{"formula": "copper(II) orthophosphate (Cu3(PO4)2)", "sg": "P-1, no. 2", "xc": "DFT (r2SCAN)", "current spin polarization P (maximized over direction) [%]": 0.0, "maximal altermagnetic spin-splitting energy [eV]": 0.00, "avg. altermagnetic splitting ΔE_avg [eV]": 0.000}
{"formula": "Cu1 Fe2 Na1 S1 Se3", "sg": "P1, no. 1", "xc": "DFT (r2SCAN)", "current spin polarization P (maximized over direction) [%]": 0.0, "maximal altermagnetic spin-splitting energy [eV]": 0.00, "avg. altermagnetic splitting ΔE_avg [eV]": 0.000}
{"formula": "Ag1 F4 Zn1", "sg": "P2_1/c, no. 14", "xc": "r²SCAN+rVV10", "current spin polarization P (maximized over direction) [%]": 0.0, "maximal altermagnetic spin-splitting energy [eV]": 0.00, "avg. altermagnetic splitting ΔE_avg [eV]": 0.000, "energy of the lowest non-altermagnetic order relative to the lowest altermagnetic order [meV per magnetic atom]": -3.9}
{"formula": "iron orthotantalate (FeTaO4)", "sg": "P-42_1m, no. 113", "xc": "r²SCAN+U", "current spin polarization P (maximized over direction) [%]": 0.0, "maximal altermagnetic spin-splitting energy [eV]": 0.00, "avg. altermagnetic splitting ΔE_avg [eV]": 0.000, "energy of the lowest non-altermagnetic order relative to the lowest altermagnetic order [meV per magnetic atom]": -2.0}